DFT results

CdBePH (No. 156)
functional: HSEsol
remark: without LO-TO splitting
top optical phonon: 1352 cm⁻¹

Sr2AgZn (Amm2)
functional: DFT-PBEsol
energy of formation: -0.23 eV per atom

SbBr3 (P-1), at 3 GPa
functional: rVV10
remark: without LO-TO splitting
top optical phonon: 195 cm⁻¹

CoPtSi₂ (No. 31)
functional: DFT-PBEsol
resistivity at 300 K: 25.2 μΩ cm

ordered Ba₀.₅Sr₀.₅Bi₅ (No. 12), [010]–[100] shear strain: +6.75%
functional: PET-OMat-S (machine-learned potential)
remark: doubtful: it relaxed to a cell whose proportions differ from the given one's by over 8%
energy relative to the unstrained cell: 6.102 meV/atom
shear stress: 0.937 GPa

CaCrMnP₂ (No. 119), -1.5% equibiaxial strain in (100)
functional: PBEsol+DMFT
largest lasting moment of a d shell in the paramagnet: 1.457 μB
largest instantaneous moment of a d shell: 2.315 μB
mass enhancement of the quasiparticles: 2.890

ZnHg₃S₃Te (No. 31)
functional: DFT-PBEsol
bulk modulus: 57 GPa

LiSrCuF₆ (No. 149), +0.75% strain applied along the [11̄00] axis
functional: DFT-r2SCAN
largest spin moment on one atom: 1.237 μB
energy relative to the unstrained cell: 0.126 meV/atom
uniaxial stress, positive in tension: 0.412 GPa

Cu2In2Sn (P-3m1)
functional: GAM
remark: doubtful: it relaxed to a cell whose proportions differ from the given one's by over 8%
energy of formation: 0.11 eV per atom

Cu₂MgSnS₂Se₂ (No. 5)
functional: DFT-PBEsol
bulk modulus: 67 GPa

C54 TiGe2 (Fddd)
functional: DFT-r2SCAN
lowest optical phonon at the zone centre (negative if imaginary): 98.98 cm⁻¹

BaCaAg2Sn2 (Imm2), -1.5% biaxial strain in the (100) plane
functional: DFT-PBEsol
lowest optical phonon at the zone centre (negative if imaginary): 53.13 cm⁻¹

SrLaAsS (No. 160)
functional: M06-SX
calculated smallest direct gap: 1.720 eV

TiSi₂C₃ (No. 156)
functional: PET-OMAD-S+D3(BJ) (machine-learned potential)
elastic constant C44: 33.46 GPa
Poisson's ratio (Hill average): 0.324
longitudinal speed of sound in a polycrystal: 9.238 km/s
transverse speed of sound in a polycrystal: 4.715 km/s
elastic Debye temperature: 707.8 K

BaMg₂SbBi (No. 156)
functional: DFT-r2SCAN
energy of formation: -0.88 eV per atom

Nb2Zn (P4/nmm)
functional: PET-OMAD-S (machine-learned potential)
volume: 16.6 Å³ per atom

beta-BaZn₂As₂
functional: mBEEF
remark: doubtful: it includes the strain energy of another functional's geometry
energy of formation: -0.74 eV per atom

MgHg4STe4 (I-4m2)
functional: DFT (LDA)
lowest optical phonon at the zone centre (negative if imaginary): 10.75 cm⁻¹

HfSn₂S₄Se₂ (No. 8)
functional: r2SCAN+rVV10+SOC
energy of mixing from Sn3S4Se2 and Hf3S4Se2 in the Cm structure: 45.63 meV/atom

ZnGa₂ (No. 225)
functional: r2SCAN+rVV10
volume: 17.7 Å³ per atom

ordered SrMg₀.₅Zn₀.₅ (No. 123)
functional: DFT-HSE06
elastic Debye temperature: 209.1 K

Cs₂NaAsCl₆ (No. 225)
functional: DFT-r2SCAN
calculated band gap: 3.37 eV

PbBr₃ (No. 12), [100]–[010] shear strain: +2.25%
functional: GW (G₀W₀@HSE06)
calculated smallest direct gap: 3.893 eV

aluminium orthophosphate (No. 4)
functional: DFT-HSE06
remark: without LO-TO splitting
top optical phonon: 1282 cm⁻¹

Ba2GeSe4 (P21/m)
functional: DFT-HSE06
energy of formation: -1.54 eV per atom

Pt (P63/mmc)
functional: N12
density of states within about 0.2 eV of the Fermi level: 1.827 states/eV per atom
mean Fermi velocity: 3.222 10⁵ m/s
energy relative to the fcc structure: 28.55 meV/atom

MgScInGa (Pmmm)
functional: HSE12s
volume: 20.1 Å³ per atom

BaRh₂GeP (No. 107)
functional: r2SCAN+rVV10
density of states within about 0.2 eV of the Fermi level: 0.380 states/eV per atom

Be₂Sn₂P₃Sb (No. 5), lattice fixed to that of Be₂Sn₂P₃As
functional: LAK
calculated band gap: 0.72 eV

Pb₂CdS₂Se (No. 164)
functional: DFT-r2SCAN
energy of formation: -0.68 eV per atom

Li₂GeMoN₄ (No. 82)
functional: DFT-HSE06
calculated smallest direct gap: 2.924 eV

Pb2CdI6 (P-31m), -0.75% biaxial strain in the (0001) plane
functional: HSE06+D3
remark: without LO-TO splitting
top optical phonon: 120 cm⁻¹